Simulation summary

CdAlAsTe [R3m] was studied in GGA-PBEsol (remark: without LO-TO splitting), where its top zone-centre optical mode equals 314 cm⁻¹.

Within GGA-PBEsol, Bi2O2Se [I4/mmm] (at 7.5 GPa) (remark: without LO-TO splitting) is found to have a top zone-centre optical mode of 470 cm⁻¹.

Within PET-MAD-S 1.6 (machine-learned potential), GeSi$_{5}$C$_{5}$Sn [P3m1] (external pressure of 5 GPa) (remark: without LO-TO splitting) is found to have a top zone-centre optical mode of 934 cm⁻¹.

LuRhF$_{6}$ [R$\bar{3}$] was studied in r²SCAN (remark: without LO-TO splitting), where its top zone-centre optical mode equals 615 cm⁻¹.

Zn$_{6}$S$_{5}$Te [Cm] (+2% strain along [010], no Poisson relaxation) was studied in HSE (remark: without LO-TO splitting), where its top zone-centre optical mode equals 328 cm⁻¹.

Cu3Au-type Pt$_{3}$Sn (+0.5% (111) biaxial strain) was studied in r²SCAN (remark: without LO-TO splitting), where its top zone-centre optical mode equals 169 cm⁻¹.

Within PET-OMat-S (machine-learned potential), CsCdInBr2Cl4 [C2] (remark: without LO-TO splitting) is found to have a top zone-centre optical mode of 241 cm⁻¹.

Within r²SCAN, Na$_{3}$TeF [Pm$\bar{3}$m] (external pressure of 6 GPa) (remark: without LO-TO splitting) is found to have a top zone-centre optical mode of 336 cm⁻¹.